reaction AlCl* + H* → Al* + HCl* on Al-terminated D023-ZrAl3(110) | rev-vdW-DF2 (remark: this method missed its lab check; only an estimate, as no saddle converged) | E_a relative to separately adsorbed reactants: 1.85 eV